According to DFT-HSE06, Ca2HfNF5 in Imm2, #44 has a calculated Eg^dir of 4.46 eV.
According to DFT-HSE06, Sn2SiO4 in Cmcm, #63 has a calculated Eg^dir of 1.88 eV.
At the DFT-r2SCAN level, 2H-LiTaS2 in P63/mmc, #194 shows a heat of formation of -1.41 eV atom⁻¹.
According to r2SCAN+rVV10, indium tantalum selenide (InTa2Se4) in Imm2, #44 has a heat of formation of -0.83 eV atom⁻¹.
At the DFT-HSE06 level, H2O in Cmc21, #36 shows a calculated band-gap energy of 7.39 eV. When H2O (ice, P63/mmc) is measured, the optical gap is 7.4 eV (ultraviolet absorption edge).
According to PBEsol, at 300 K with vibrations, magnesium rhodium arsenide (Mg5Rh8As3) in Pm-3m, #221 has a V(300 K) from PBEsol including phonons of 14.30 A^3/atom.
At the DFT-r2SCAN level, CaCdSn intermetallic in P-62m, #189 (wavelength: 633, thickness: 10) shows a solar absorptivity of a planar surface of 43 %, a daylight transmittance at a film thickness of 10 nm of 15 %, a width of the hyperbolic energy window of 0.00 eV and a ΔR between polarizations at 633 nm of 6 points.
At the DFT-PBEsol level, cesium carbide (Cs4C29) in P2/m, #10 shows a magnetization M of 0.00 μB per atom.